First-principles data

formula	symmetry	theory	⟨μ_spin(Cu)⟩ including induced moments [μB]
Tb2CuGe4O12	P-1	r2SCAN+U	1